{"formula": "rhombohedral ordered Rb0.5K0.5Cl", "sg": "R-3m", "case": "(11-20) facet, 9.0 Å film", "xc": "GGA-PBEsol", "E_surf [J/m2]": 0.25}
{"formula": "cubic GdTl3", "sg": "Pm-3m", "case": "(111) facet, 5.5 Å film", "xc": "GGA-PBEsol", "remark": "doubtful: it includes the strain energy of another functional's geometry", "E_surf [J/m2]": 0.71}
{"formula": "tetragonal NbAs (niobium arsenide)", "sg": "I4_1md", "case": "(100) facet, 8.6 Å film", "xc": "SCAN", "remark": "doubtful: it includes the strain energy of another functional's geometry", "E_surf [J/m2]": 2.46}
{"formula": "Mo (molybdenum)", "case": "(001) facet, 6.3 Å film", "xc": "GGA-PBEsol", "E_surf [J/m2]": 3.54, "observed": "Mo (Im-3m): mean surface energy 1.96 J/m² (at melting point)"}
{"formula": "cubic CsKSnCl6", "sg": "F-43m", "case": "(110) facet, 14.9 Å film", "xc": "PET-OMAD-S (machine-learned potential)", "E_surf [J/m2]": 0.06}
{"formula": "orthorhombic AuCuSb", "sg": "Pmm2", "case": "(010) facet, 6.3 Å film", "xc": "PET-OMat-S (machine-learned potential)", "E_surf [J/m2]": 0.63}
{"formula": "orthorhombic TaW", "sg": "Cmmm", "case": "(100) facet, 11.1 Å film", "xc": "GGA-PBE", "remark": "doubtful: it includes the strain energy of another functional's geometry", "E_surf [J/m2]": 3.49}
{"formula": "tetragonal ordered Mg0.75Zn0.25O", "sg": "P4/mmm", "case": "(110) facet, 6.3 Å film", "xc": "rigid-ion Morse (force field)", "E_surf [J/m2]": 1.08}
{"formula": "Co", "sg": "Fm-3m", "case": "(111) surface, 12.2 Å film", "xc": "r²SCAN", "E_surf [J/m2]": 2.41, "observed": "Co (Fm-3m): mean surface energy 1.95 J/m² (solid-vapour, near melting point)"}
{"formula": "NaTl", "sg": "Fd-3m", "case": "(001) surface, 17.3 Å film", "xc": "GGA-PBE", "E_surf [J/m2]": 0.35}
{"formula": "orthorhombic MoRuN2", "sg": "Pnnm", "case": "(100) facet, 4.9 Å film", "xc": "GGA-PBE", "E_surf [J/m2]": 0.69}
{"formula": "gray antimony (Sb)", "case": "(0001) facet, 7.4 Å film", "xc": "GGA-PBEsol", "E_surf [J/m2]": 0.28}
{"formula": "In2Ga2AlP5", "sg": "R3m", "case": "(11-20) surface, 6.0 Å film", "xc": "MACE-MPA-0 (machine-learned potential)", "E_surf [J/m2]": 0.63}
{"formula": "rhombohedral ZnSiN2 (zinc silicon nitride)", "sg": "R3m", "case": "(11-20) facet, 9.2 Å film", "xc": "GGA-PBE", "E_surf [J/m2]": 0.92}
{"formula": "trigonal ordered CdSe0.5Te0.5", "sg": "P3m1", "case": "(11-20) facet, 6.8 Å film", "xc": "PBE+D3", "remark": "doubtful: it includes the strain energy of another functional's geometry", "E_surf [J/m2]": 0.34}
{"formula": "rhombohedral Al2CS", "sg": "R-3m", "case": "(11-20) facet, 4.8 Å film", "xc": "PET-OMAD-S (machine-learned potential)", "E_surf [J/m2]": 1.72}
{"formula": "rhombohedral GeSb2Se2Te2", "sg": "R-3m", "case": "(0001) facet, 13.0 Å film", "xc": "r²SCAN+SOC", "remark": "doubtful: it includes the strain energy of another functional's geometry", "E_surf [J/m2]": 0.15}
{"formula": "delafossite PdCoO2", "sg": "R-3m", "case": "(11-20) facet, 8.4 Å film", "xc": "GGA-PBE", "remark": "doubtful: it includes the strain energy of another functional's geometry", "E_surf [J/m2]": 1.52}
{"formula": "orthorhombic Nb3N5", "sg": "Cmcm", "case": "(001) facet, 15.5 Å film", "xc": "SevenNet-0 (machine-learned potential)", "E_surf [J/m2]": 1.02}
{"formula": "Ag3Sn", "sg": "Pmmn", "case": "(100) surface, 4.8 Å film", "xc": "GGA-PBE", "remark": "doubtful: it includes the strain energy of another functional's geometry", "E_surf [J/m2]": 0.52}
{"formula": "Ni2GeSi", "sg": "P21", "case": "(100) surface, 9.1 Å film", "xc": "MACE-MPA-0 (machine-learned potential)", "E_surf [J/m2]": 0.72}
{"formula": "rhombohedral BeSnAs2", "sg": "R3m", "case": "(11-20) facet, 7.9 Å film", "xc": "DFT-LDA", "E_surf [J/m2]": 0.80}
{"formula": "rhombohedral ordered In0.5Ga0.5P", "sg": "R-3m", "case": "(11-20) facet, 3.8 Å film", "xc": "PET-OMat-S (machine-learned potential)", "E_surf [J/m2]": 0.33}
{"formula": "tetragonal HfSiS", "sg": "P4/nmm", "case": "(100) facet, 7.0 Å film", "xc": "WC", "remark": "doubtful: it includes the strain energy of another functional's geometry", "E_surf [J/m2]": 1.76}
{"formula": "monoclinic ordered Mg0.2Cd0.8S0.2Te0.8", "sg": "Cm", "case": "(010) facet, 9.1 Å film", "xc": "r²SCAN", "E_surf [J/m2]": 0.29}
{"formula": "orthorhombic Pb2SnSe3", "sg": "Immm", "case": "(100) facet, 4.3 Å film", "xc": "GGA-PBE", "remark": "doubtful: it includes the strain energy of another functional's geometry", "E_surf [J/m2]": 0.16}
{"formula": "hexagonal NbCo3", "sg": "P6_3/mmc", "case": "(0001) facet, 4.1 Å film", "xc": "GGA-PBE", "E_surf [J/m2]": 2.53}
{"formula": "cubic Mg3Ru2", "sg": "P4_132", "case": "(001) facet, 3.5 Å film", "xc": "DFT-LDA", "remark": "doubtful: it includes the strain energy of another functional's geometry", "E_surf [J/m2]": 1.79}
{"formula": "cubic La3Sn", "sg": "Pm-3m", "case": "(111) facet, 11.7 Å film", "xc": "PET-OMat-S (machine-learned potential)", "E_surf [J/m2]": 0.66}
{"formula": "hexagonal TaWN2", "sg": "P-6m2", "case": "(11-20) facet, 4.3 Å film", "xc": "PET-OMAD-S (machine-learned potential)", "E_surf [J/m2]": 2.60}
{"formula": "NaTl-type LiZn", "sg": "Fd-3m", "case": "(111) facet, 10.7 Å film", "xc": "r²SCAN", "remark": "doubtful: it includes the strain energy of another functional's geometry", "E_surf [J/m2]": 0.72}
{"formula": "trigonal ordered Mg0.5Cd0.5S", "sg": "P3m1", "case": "(11-20) facet, 10.2 Å film", "xc": "GGA-PBEsol", "E_surf [J/m2]": 0.50}